DFT results

Q: What does DFT (LDA) give for CsCaSbBr6 (P312)?
A: The bulk modulus is 9 GPa.

Task: estimate the DFT-PBEsol result for NbTaN (P31m).
Answer: bulk modulus 290 GPa

Task: estimate the DFT-PBEsol result for SnZnNa$_2$Cl$_6$ (R3).
Answer: bulk modulus 31 GPa

Q: What does DFT (LDA) give for TlSiS$_3$ (P$\bar{3}$1m)?
A: The bulk modulus is 37 GPa.

Task: estimate the vdW-DF2 result for SbAlF$_6$ (R$\bar{3}$).
Answer: bulk modulus 47 GPa

Task: estimate the PET-OMAD-S (machine-learned potential) result for Cd4HgS5 (I-4).
Answer: bulk modulus 60 GPa

Q: What does DFT-PBEsol give for WGaS4 (C2/m)?
A: The bulk modulus is 64 GPa.

Q: What does DFT-PBEsol give for AlGa$_2$B$_3$N$_2$Sb$_4$ (Cm)?
A: The bulk modulus is 82 GPa.

Q: What does DFT-PBEsol give for AuP (Imma)?
A: The bulk modulus is 60 GPa.

Task: estimate the SevenNet-0 (machine-learned potential) result for Ga$_2$ScYO$_4$Se$_2$ (I4mm).
Answer: bulk modulus 87 GPa

Q: What does DFT-HSE06 give for InBSb$_2$ (P$\bar{4}$m2)?
A: The bulk modulus is 66 GPa.

Task: estimate the DFT-PBEsol result for ordered W$_{0.75}$Mo$_{0.25}$ (P4/mmm).
Answer: bulk modulus 314 GPa